First-principles data

r2SCAN+rVV10 gives triclinic RbLiCa$_{2}$I$_{6}$ (rubidium lithium calcium iodide) in P-1 a net spin moment of 0.00 μB/atom. DFT (r2SCAN) predicts that CsKAl2Si2 in P4mm has a net spin moment of 0.00 μB/atom. DFT (PBEsol) predicts that hexagonal KN$_{2}$O$_{2}$Zr$_{3}$ in P6$_{3}$mc has a net spin moment of 0.00 μB/atom. DFT (r2SCAN) gives monoclinic AgO a net spin moment of 0.00 μB/atom. r2SCAN+rVV10 gives KIr2ZnGe2 in P4/nmm a net spin moment of 0.00 μB/atom. r2SCAN+rVV10 gives orthorhombic Bi$_{20}$Cu$_{12}$KO$_{24}$Se$_{10}$Y$_{2}$ in Pmm2 (remark: the magnetic order is undecided) a net spin moment of 0.01 μB/atom. r2SCANh gives Ca12Cr11TaO48 in C222 (remark: the magnetic order is undecided) a net spin moment of 0.01 μB/atom. DFT (r2SCAN) gives trigonal Ge$_{2}$Hf$_{3}$N$_{2}$ in P-3m1 a net spin moment of 0.00 μB/atom. DFT (r2SCAN) gives tetragonal TaMo$_{2}$Ga$_{2}$B$_{4}$ (tantalum molybdenum gallium boride) in P4$_{2}$/mmc a net spin moment of 0.00 μB/atom. DFT (r2SCAN) predicts that rhombohedral CaW$_{6}$O$_{12}$ (calcium tungsten oxide) in R-3 has a net spin moment of 0.00 μB/atom. DFT (r2SCAN) gives orthorhombic Co$_{2}$Ge$_{2}$RuSc$_{8}$SnZr$_{4}$ in Immm a net spin moment of 0.00 μB/atom. DFT (r2SCAN) predicts that Ca2Ta3N6 in P-31m has a net spin moment of 0.00 μB/atom. r2SCAN+rVV10 predicts that Cd30InRuTe24Se8 in Cmm2 (remark: the magnetic order is undecided) has a net spin moment of 0.00 μB/atom. DFT (r2SCAN) predicts that ZrAs2 in P4/nmm has a net spin moment of 0.00 μB/atom. DFT (r2SCAN) gives RbK2TmV2O8 in P-3m1 (remark: 4f moments left out) a net spin moment of 0.00 μB/atom. DFT (r2SCAN) gives PbCdGeS4 in I-4 a net spin moment of 0.00 μB/atom.